Ba24Sn7RuO40 [C2]
functional: r2SCAN meta-GGA
remark: the magnetic order is undecided
highest magnetic moment on any atom: 0.96 Bohr magnetons
μ0M: 0.02 T
FM stabilisation energy against the most favourable competing order: 0.0 meV per magnetic atom